{"formula": "trigonal MgZnO₂", "sg": "No. 156", "case": "-1% uniaxial strain along [0001]", "xc": "PBE+D3(BJ)", "atomic volume [Å³/atom]": 11.9}
{"formula": "monoclinic TiSiO₄", "sg": "No. 3", "case": "+3% shear strain between [100] and [001]", "xc": "PBEsol", "remark": "doubtful", "reciprocal of the direction-averaged inverse hole effective mass [m_e]": 2.764}